Simulation summary

Crystal, Symmetry, Case, Method, Remark, Vacuum work function [eV]
AlZrMg, -, "(10-10) thin film, about 14 Å thick (on the ordered crystal's own axes), with In for the outermost Al", DFT-LDA, -, 4.2
(11-20) trigonal Pt2YSrP2 surface, P-3m1, 6.1 Å film, r²SCAN+SOC, -, 4.0
(10-10) hexagonal SnCo3Ta2 surface, P6_3/mmc, 8.6 Å film, r2SCAN meta-GGA, -, 4.5
Ni2MgSi2, -, "(100) thin film, about 11 Å thick (on the ordered crystal's own axes), with Cd for the outermost Mg", DFT (PBEsol), -, 4.9
(010) monoclinic Mo6W3Nb surface, P2_1/m, 8.9 Å film, HSEsol, -, 4.8
Ta2Sn, I4/mmm, "(100) surface, 8.8 Å film", DFT (PBEsol), -, 4.1
ZrRuFeSn, F-43m, "(110) surface, 8.9 Å film", r2SCAN meta-GGA, -, 4.2
(110) tetragonal YLa4Se5 surface, I4/mmm, 8.9 Å film, r2SCAN meta-GGA, -, 2.2
Zr2TaSe5Te, Cm, "sheet, 2 layers", HSE06+D3(BJ), doubtful, 5.0
(110) tetragonal CuScY surface, I4mm, 11.7 Å film, HSE06 hybrid DFT, -, 3.0
TaMoN, R3m, "(11-20) surface, 4.4 Å film", BEEF-vdW, -, 3.9
In2SeS, P2/m, "(100) surface, 13.9 Å film", r2SCAN meta-GGA, -, 5.5